DFT results

Ni(iPr-amd)2 adsorbed on Al/Ni-terminated NiAl(110) precovered with 0.6 iPr-amd per nm², 1.64 nm² cell, iPr-amd: N,N'-diisopropylacetamidinate
functional: rev-vdW-DF2
remark: the layer rearranges into a higher form than its reference, and a lower one may exist
shortest adsorbate-surface Ni-Ni bond length: 2.32 Å
smallest bond length between Ni of the adsorbate and Al of the surface: 2.61 Å
smallest bond length between N of the adsorbate and Al of the surface: 1.97 Å
r_max(Ni–N), adsorbate-internal bonds: 2.20 Å